Computed values

Crystal & Space group & System & Method & Remark & Result \\
\hline
CeFe2P2 & I4/mmm & - & mBEEF & - & density of states within about 0.2 eV of the Fermi energy 0.648 states/eV per atom \\
Ca2Au2Zn & - & (100) film, about 11 Å thick (on the ordered crystal's own axes) & PBEsol & - & unit cell dimension a 4.222 Å; cell parameter along the b axis 7.315 Å; mean nearest-neighbour distance 2.775 Å; geometric thickness (center to center of the outermost atoms) 10.04 Å \\
WMoTe2SSe & - & 2D sheet & PBEsol & - & mixing enthalpy ΔH_mix with respect to WMoS3Se and WMoTe3Se in the same 2D structure 6.336 meV per atom \\
TiPdIn & P-62m, hexagonal & - & r²SCAN & doubtful & average volume per atom 17.5 Å³ per atom \\
cubic WSnO4 & - & In_Sn, 1 out of 4 & PBEsol & - & M_tot per cell 1 μ_B; largest atomic spin magnetic moment 0.405 μ_B \\
La3Pt2Si4 & C2/m, monoclinic & - & WC & - & density of states within about 0.4 eV of the Fermi energy 0.613 states/eV per atom \\
TiFe4In & F-43m, cubic & - & PBEsol & doubtful & density of states within about 0.4 eV of the Fermi energy 0.790 states/eV per atom; spin polarization around the Fermi energy -3.74 %; largest atomic spin magnetic moment 1.723 μ_B \\
GaAlSeS & P3m1, trigonal & S_i[0], 36-atom host supercell, chemical potentials taken from the elemental phases & r2SCAN+D3(BJ) & - & formation energy 1.51 eV \\
Au2Cu3InSn6 & P-3m1, trigonal & V_Sn[0] (site 2 of 3), 36-atom host supercell, chemical potentials taken from the elemental phases & HSE06 & doubtful: it includes the strain energy of another functional's geometry & formation energy 1.02 eV \\
Ca2Pd6Ge3 & P-62m, hexagonal & (10-10)-oriented surface, 18.9 Å thick layer & r²SCAN & - & density of states within about 0.2 eV of the Fermi energy 0.437 states/eV per atom \\
Ti4Ru5Al & P4/mmm, tetragonal & (101)-oriented surface, 11.9 Å thick layer & PBEsol & - & workfunction 3.69 eV \\
Co3Ni & Pm-3m, cubic & - & LDA+SOC & - & density of states within about 0.2 eV of the Fermi energy 1.136 states/eV per atom; largest atomic spin magnetic moment 1.577 μ_B; largest magnitude of the atomic orbital moment μ_L 0.069 μ_B \\
Ti7Al & Fm-3m, cubic & Si_Al, 1 out of 4 & PBEsol & - & energy of substitution -0.97 eV \\
CaAl2Te4 & P4/nbm & - & r2SCAN+D4 & doubtful: it includes the strain energy of another functional's geometry & enthalpy of formation -0.92 eV/atom \\
SrZnB2O5 & C2, monoclinic & Zn_i[0], periodic cell with 27 atoms & GLLB-SC & - & calculated width of the largest electronic gap close to E_F 5.080 eV; calculated E_gap (HOMO-LUMO) 5.080 eV \\
CaCu3Si4O12 & Im-3, cubic & - & HSE06 & - & bulk modulus 279 GPa \\